Computed values

According to r2SCAN, Y2Cr2C3 (space group C2/m) has a maximum atomic magnetic moment μ_max of 1.60 μ_B, a μ_0M of 0.00 T, an absolute value of the spin polarization at E_F of 0.00 % and an energy of the lowest non-ferromagnetic order relative to the ferromagnetic state of -45 meV per magnetic atom.